Calculated properties

W$_{5}$SiN$_{6}$ (P3m1) by PBEsol → elastic constant C33 621.2 GPa, elastic constant C44 66.43 GPa, Poisson's ratio (Hill average) 0.379, longitudinal speed of sound in a polycrystal 5.734 km/s, transverse speed of sound in a polycrystal 2.535 km/s, elastic Debye temperature 381.4 K
BiScCl$_{6}$ (R$\bar{3}$) by HSE06 → elastic constant C33 43.84 GPa, elastic constant C44 22.49 GPa, Poisson's ratio (Hill average) 0.187, longitudinal speed of sound in a polycrystal 3.332 km/s, transverse speed of sound in a polycrystal 2.067 km/s, elastic Debye temperature 225.2 K
LuLi$_{4}$ (I4/m) by r2SCAN → elastic constant C33 31.00 GPa, elastic constant C44 12.86 GPa, Poisson's ratio (Hill average) 0.286, longitudinal speed of sound in a polycrystal 3.285 km/s, transverse speed of sound in a polycrystal 1.798 km/s, elastic Debye temperature 213.4 K
ScInGaAlO$_{6}$ (R3) by PBEsol → elastic constant C33 176.2 GPa, elastic constant C44 71.25 GPa, Poisson's ratio (Hill average) 0.261, longitudinal speed of sound in a polycrystal 6.673 km/s, transverse speed of sound in a polycrystal 3.793 km/s, elastic Debye temperature 576.4 K
MgZrNi (P$\bar{6}$2m) by r2SCAN → elastic constant C33 127.5 GPa, elastic constant C44 53.44 GPa, Poisson's ratio (Hill average) 0.368, longitudinal speed of sound in a polycrystal 5.148 km/s, transverse speed of sound in a polycrystal 2.354 km/s, elastic Debye temperature 305.9 K
Sc$_{5}$Au$_{3}$ (P4/mmm) by r2SCAN → elastic constant C33 98.19 GPa, elastic constant C44 51.38 GPa, Poisson's ratio (Hill average) 0.318, longitudinal speed of sound in a polycrystal 4.042 km/s, transverse speed of sound in a polycrystal 2.086 km/s, elastic Debye temperature 251.9 K
Al2S3 (I41md) by HSE06 → elastic constant C33 58.65 GPa, elastic constant C44 22.96 GPa, Poisson's ratio (Hill average) 0.237, longitudinal speed of sound in a polycrystal 5.465 km/s, transverse speed of sound in a polycrystal 3.209 km/s, elastic Debye temperature 366.9 K
Ba$_{2}$CdSe$_{2}$F$_{2}$ (P$\bar{4}$m2) by PBEsol → elastic constant C33 61.24 GPa, elastic constant C44 31.41 GPa, Poisson's ratio (Hill average) 0.287, longitudinal speed of sound in a polycrystal 3.817 km/s, transverse speed of sound in a polycrystal 2.086 km/s, elastic Debye temperature 239.3 K